Computed values

Compound	Case	Theory	Remark	log10 kr (reverse reaction, kr in s⁻¹) at 400 °C	log10 of the reaction probability per surface collision at 400 °C
clean W(110)	reaction MoF6 → MoF5* + F* at a full inhibitor layer of (dimethylamino)trimethylsilane (bound by SiMe3(NMe2) → SiC5H14N* + ½ H2; 2.0 per nm²), 1.48 nm² cell, gas at 10 Pa	transition-state theory on r2SCAN+rVV10	not checked against measurements; an unconfirmed saddle; the inhibitors move aside, over an unknown barrier; with estimated vibrations	5.9	0.0